First-principles data

B-substituted wurtzite Al0.75Sc0.25N (8.33% cation-site substitution), stress-free, one quasi-random Al32Sc12B4N48 cell
functional: DFT-HSE06
remark: the same calculation in r2SCAN+rVV10 missed its lab check
square of the thickness-mode electromechanical coupling factor k_t: 16.2 %

the reaction cyclo[CH2CH2CH2CH2CH]* → cyclo[CH2CH2CH2CHCH]* + H* on Al/Rh-terminated RhAl(110)
functional: harmonic transition-state theory on RPBE//rev-vdW-DF2
decadic logarithm of the forward rate coefficient in s⁻¹ at 200 °C: 9.6
decadic logarithm of the forward rate coefficient in s⁻¹ at 300 °C: 10.2
decadic logarithm of the forward rate coefficient in s⁻¹ at 400 °C: 10.6
300 °C reverse rate constant per site at unit coverages, log10(k/s⁻¹): 4.8

hydroxylated (0001) surface of wurtzite ZnO with 5.6 bridging OH groups per nm², C atom (bonded to 2 O and C, and to O of the surface) of intact adsorbed acetic acid, coverage 0.92 per nm²
functional: r²SCAN+rVV10
remark: the slab has an unscreened polarization field; at best metastable, as a reacted form is lower; a bond of the surface opens
shortest C-O bond distance: 1.32 Å
largest bonded C–O distance: 1.49 Å
d(C–C): 1.52 Å
C–O(surf) bond length: 1.45 Å
height relative to the topmost heavy atom of the surface before adsorption: 1.1 Å

CO2/Si(111):CH3, with each top-layer Si bonded to a single CH3, coverage 0.87 per nm², reacted: C2H3O2 (with CH3 from the surface, on Si)
functional: r²SCAN+rVV10
remark: not checked against measurements; other products may be lower
reaction energy for chemisorption from the gas, with reaction at the surface (negative = exothermic): -0.60 eV

tetragonal (P42/nmc) HfO2 with N on 6.25% of the anion sites and compensating vacancies on 3.12% of the O sites, stress-free, Hf32O58N4 cell
functional: r²SCAN+rVV10
remark: the tetragonal cell is distorted, and is tetragonal only on average
effective coordination number of Hf: 6.7
mean bond length of hafnium atoms: 2.143 Å
effective coordination number of O: 3.5
mean bond length of oxygen atoms: 2.143 Å
effective coordination number of N: 3.9
mean bond length of nitrogen atoms: 2.165 Å

a 5-layer stack of WS2 in AbA CaC AcA CaC AbA stacking, sites lettered from the bottom, anions in capitals
functional: r²SCAN+rVV10
lattice constant set equal to that of the freestanding monolayer: 3.173 Å

the Al-terminated θ-CuAl2(110) / 4 atomic planes of bcc Ta(110) / Al-terminated θ-CuAl2(110) junction, listed from the bottom up, matched at 4:10:4 surface cells, strained by up to 1.8%, each crystal's close-packed rows turned from the last one's by 3° then 3°
functional: PBEsol + Landauer transport
remark: the same calculation in r2SCAN missed its lab check on sharp joins of pure metals; an idealized interface; a layer is distorted or partly rebuilt; may not be converged; a lower structure may exist
resistance-area product: 1.93 fΩ m²
mean electron reflection probability: 64.0 %
Landauer G/A: 0.3307 ×10¹⁵ S/m²

clean Si0.5Ge0.5(001)-2×1, band of the antisymmetric As-H stretch of AsH2 bonded to Si (one mode per cell) at the reacting site after the step AsH3(g) → AsH2* + H* (at the two atoms of one dimer (bare Si and bare Si)), 2.5 nm² cell
functional: DFT-PBEsol
remark: the product may have lower forms
harmonic normal-mode frequency: 2079 1/cm

zinc-blende GaAs [F-43m], vacancy of Ga, charge 0, spin 3/2, about C3v symmetry, nucleus: As with 3 Ga at 2.46 Å, with the most spin
functional: PBEsol on HSE06 geometries
remark: not a gapped ground state in this method; the isotropic part lacks core polarization; in a test radical the isotropic part was over 25% off the all-electron value
⁷⁵As isotropic hyperfine coupling constant a_iso: 96.6 MHz
⁷⁵As anisotropic HFCC (A∥ − A_iso)/2: 47.0 MHz

a Ga dangling bond (backed by three N) near the interface of SiO2 on the polar faces of Al0.25Ga0.75N, 0.6 Å into the Al0.25Ga0.75N from interface 1, the metal face, (0001), of Al0.25Ga0.75N against SiO2, total charge 0, reaction: among the atoms of Ga• + HF, a step that breaks O-H and forms O-H
functional: HSE06 + transition-state theory with a kT/h prefactor
remark: one path at one site in one model; a more direct path may be much lower; not checked against measurements
log10(k_rev/s⁻¹) with zero-point energy correction at 125 °C: 5.9
log10(k_rev/s⁻¹) with zero-point energy correction at 400 °C: 9.0

gas-phase reaction In(nPr)Cl2 → InHCl2 + propene
functional: ωB97M-V//PBE0-D3(BJ)
remark: not checked against measurements
one-step enthalpic barrier at 298 K: 187.7 kJ mol⁻¹
one-step activation free energy at 298 K and 1 bar: 192 kJ mol⁻¹
one-step activation free energy at 500 K and 1 bar: 193 kJ mol⁻¹
one-step activation free energy at 700 K and 1 bar: 195 kJ mol⁻¹

Pd_Mo in free-standing monolayer 2H-MoSe2
functional: rev-vdW-DF2
remark: such values missed their lab check
(0/+) thermodynamic transition level above the valence band edge: 0.17 eV
(0/+) thermodynamic transition level below the conduction band edge: 1.32 eV
absolute (+1/0) transition level (vacuum level = 0): -5.36 eV
(−/0) thermodynamic transition level above the valence band edge: 0.99 eV
(−/0) thermodynamic transition level below the conduction band edge: 0.50 eV
absolute (0/-1) transition level (vacuum level = 0): -4.54 eV

low-density a-InGaZnO4 (ρ = 5.53 g/cm³), O atom (bonded to 2 Ga and 1 Zn; 2.49 Å from the defect) at interstitial H (charge -1; as H on metal; nearest metals Ga at 1.5 Å, Ga at 2.5 Å, Zn at 2.8 Å, Ga at 3.3 Å and Ga at 3.4 Å)
functional: LAK on r²SCAN geometries
remark: such values missed their lab check; a learned potential made the glass; usually not the lowest form at this charge; includes a lasting rearrangement of the glass
C_Q(¹⁷O): 4.56 MHz

bare Cu2O(111), ordered monolayer of the alcohol C8H18O (R-OH → RO* + H*, R = octyl, H* on a surface anion), 4.84 molecules per nm², 3 per cell
functional: rev-vdW-DF2
remark: this kind of calculation missed its lab check; such tilts were far too large; a non-stoichiometric surface may be more stable; not every molecule is bonded to the surface; protons moved, so the layer isn't quite the equation's product; includes a rearrangement of the surface
average chain tilt angle with respect to the surface normal: 33 °

the gas-phase dissociation SF4Cl⁺ → SF3Cl + F⁺
functional: ωB97M-V//ωB97X-D3(BJ)
remark: not checked against measurements
energy of dissociation at 0 K: 9.97 eV

cobalt aluminide [Pm-3m, cubic], V_Co–B complex, B next to 8 Al and 6 Co
functional: DFT-r2SCAN
remark: run without spin, though r2SCAN would give the crystal moments; rough, from a coarse k-mesh
defect relaxation volume: -1.4 Å³

amorphous SiO2 surface with an OH density of 4.1 nm⁻², (cyclopentadienyl)tris(dimethylamido)hafnium adsorbed on a full inhibitor layer of (dimethylamino)trimethylsilane (bound by SiMe3(NMe2) + H* → SiC3H9* + C2H7N; 2.8 per nm²), less one molecule per cell,, 1.45 nm² cell, gas at 10 Pa
functional: transition-state theory on optB88-vdW//r²SCAN+rVV10
remark: not checked against measurements; one patch of a glass that a learned potential made; the slab has a lower form; with estimated vibrations
log10(equilibrium coverage) of the molecularly adsorbed species at 250 °C, as a fraction of sites and with reactions neglected: -6.2

the gas-phase dissociation POF3⁺ → POF2⁺ + F
functional: ωB97M-V//ωB97X-D3(BJ)
remark: not checked against measurements
energy of dissociation at 0 K: 3.65 eV

gas-phase reaction VCl3(NCO) → VCl3 + NCO
functional: ωB97M(2)//PBE0-D3(BJ)
remark: not checked against measurements
bond dissociation enthalpy at 298 K: 332.1 kJ mol⁻¹

the gas-phase ligand exchange Pt(acac)2 + BH3 → PtH(acac) + BH2OC(CH3)(CHC(CH3)(O)), acac: acetylacetonate
functional: ωB97X-D3(BJ)
activation entropy at 298 K and 1 bar relative to the separated reactants on the singlet surface: -145.6 J/(mol K)
ΔE_ZPE (singlet TS minus separated reactants): 12.6 kJ mol⁻¹

amorphous SiO2 with an amorphous HfO2 overlayer, Si atom (bonded to 3 O at 1.54 to 1.56 Å; 2.2 Å from the defect's centre; 3.6 Å into the amorphous SiO2 from the interface) at an O vacancy (charge +2; 3.1 Å into the amorphous SiO2 from the interface) in a stack
functional: PBEsol ΔSCF on HSE06 geometries
remark: atoms' shifts narrowly missed their lab check; one small model of the interface; includes a wider rearrangement of the stack; a final state kept from drawing electrons into an empty level; the frozen core made Si's shifts 12% too large in test molecules
Si 2p final-state shift, referenced to the mean peak position in the interior of the pristine amorphous SiO2: -0.18 eV

Au_Ta substitutional defect in amorphous Ta50N32O18, mean over sites
functional: DFT-r2SCAN
remark: not checked against measurements; a learned potential made the glass; only 1 site gave a value; sites were chosen for an easy hop of the host's atom
difference in vacancy-mediated diffusion activation energy from Ta self-diffusion, taken as barrier difference less vacancy binding energy: 0.17 eV

the gas-phase insertion NbI5 + SiH2 → Nb(SiH2I)I4
functional: PW6B95-D3(BJ)//ωB97X-D3(BJ)
remark: the same calculation in ωB97M-V missed its lab check on transition metals' reaction enthalpies; the bond is only partly broken in the product
Δ_rH(298 K): -255.7 kJ mol⁻¹

polar dissociation of an isolated SnH2(CO) molecule to SnH(CO)⁺ and H⁻ by electron impact
functional: r²SCAN-D4//ωB97X-D3(BJ)
remark: not checked against measurements
0 K thermochemical threshold energy: 9.12 eV

the aqueous cleavage of the Si-O bond of SiF3-OSiH3 (a cluster model of SiO2) by F⁻ with NH4⁺, 3 further explicit waters, etchant at 1 mol/L, its parts already together, associative path
functional: ωB97M-V/SMD//B3LYP-D4
remark: this method missed its lab check
gas-phase electronic component of the free-energy barrier at 25 °C: 158.9 kJ mol⁻¹
ΔΔG‡_solv (continuum model, 25 °C): -125.1 kJ mol⁻¹
ZPE contribution to ΔG‡ at 25 °C: -6.3 kJ mol⁻¹
thermal enthalpy component of the free energy barrier at 25 °C: -8.1 kJ mol⁻¹
−TΔ‡S (25 °C): 17.0 kJ mol⁻¹

ZnF2 (110), vacancy left by removing a top Zn atom (originally bonded to 5 F) and 2 F, 1.65 nm² cell
functional: r²SCAN+rVV10
remark: not checked against measurements
change in energy once the other metal atoms can change sites: -0.69 eV

β-Si3N4(0001) (NH2: 6.0 nm⁻², NH: 6.0 nm⁻²), etch step (*N)2(*NH)SiBr + HF(g) + H2O(g) → (*N)2(*NH)SiF + HBr(g) + H2O(g) (HF replacing Br, with H2O as the proton's relay), 1.50 nm² cell
functional: HSE06-D3(BJ)//r²SCAN+rVV10
computed HOMO–LUMO gap of the thin slab before the step, including surface states: 4.42 eV
energy of the highest occupied state of the initial slab, referenced to vacuum: -5.16 eV
pre-reaction lowest unoccupied energy level of the slab with respect to vacuum: -0.74 eV
computed HOMO–LUMO gap of the thin slab after the step (including surface states, any gaseous product removed): 4.37 eV
highest occupied energy level of the slab relative to vacuum after the reaction step and removal of any gaseous product: -5.14 eV
lowest unoccupied eigenvalue of the reacted slab, referenced to the vacuum level, with no gas-phase products present: -0.77 eV

gaseous Rh(allyl)(CO), name: (allyl)(carbonyl)rhodium
functional: ωB97M-V//ωB97X-D3(BJ)
Rh 4d contribution to the hole orbital after ionisation without geometry relaxation: 85 %
Rh 5s contribution to the hole orbital after ionisation without geometry relaxation: 7 %
C 2p contribution to the hole orbital after ionisation without geometry relaxation: 6 %
rms radius of the orbital vacated by ionization without geometry relaxation: 1.2 Å

gaseous Hf(NEtMe)3, name: tris(ethylmethylamido)hafnium
functional: binary-encounter-Bethe (BEB) theory on Hartree-Fock orbitals with an ωB97M-V threshold
remark: not checked against measurements; Hartree-Fock's electronic state may differ from DFT's
total electron-impact ionization cross section at 8 eV: 1.05 Å²
total electron-impact ionization cross section at 10 eV: 1.98 Å²
total electron-impact ionization cross section at 12 eV: 3.29 Å²
total electron-impact ionization cross section at 15 eV: 6.26 Å²
total electron-impact ionization cross section at 20 eV: 13.5 Å²
total electron-impact ionization cross section at 30 eV: 24.5 Å²

aqueous [Sn(NH2OH)(OH)4(H2O)] complex, octahedral, singlet, ligand bound by 1 amine N, protonated at O on N; ligand, in any protonation state: hydroxylamine
functional: ωB97M-V/SMD//B3LYP-D4 with 12 explicit outer waters
summed IAO partial charge of the outer waters: -0.12 e

gas-phase reaction InH2(SiH3) → InH(SiH3) + H
functional: a collision-limit estimate on r²SCAN-D4//PBE0-D3(BJ)
remark: not checked against measurements
log₁₀ of the upper-bound high-pressure-limit rate coefficient in s⁻¹ at 200 °C: -15.3
log₁₀ of the upper-bound high-pressure-limit rate coefficient in s⁻¹ at 300 °C: -9.9
log₁₀ of the upper-bound high-pressure-limit rate coefficient in s⁻¹ at 400 °C: -6.0

gaseous XeF4, name: xenon tetrafluoride
functional: r²SCAN-D4//ωB97X-D3(BJ)
remark: not checked against measurements
IE_v: 12.35 eV
adiabatic ionisation potential (AIP): 12.20 eV
VEA: 1.33 eV
adiabatic electron affinity: 3.37 eV
vertical detachment energy of the anion: 4.57 eV